Computed values

## amorphous InGaZnO4 (cooled at 3 K/ps), O atom (bonded to 3 In and 1 Zn; to 4 In without the defect; 3.20 Å from the defect) at an O vacancy (charge +2; the missing O was bonded to 1 In, 1 Ga and 2 Zn; nearest metals Zn at 2.2 Å, In at 2.5 Å, Ga at 2.7 Å, Zn at 3.0 Å and In at 3.5 Å)
DFT (r2SCAN) results
remark: such values missed their lab check; a learned potential made the glass; includes a lasting rearrangement of the glass; the sign means little, as η is near 1
¹⁷O quadrupole coupling C_Q (eQV_zz/h): -2.30 MHz
quadrupole asymmetry parameter η: 0.96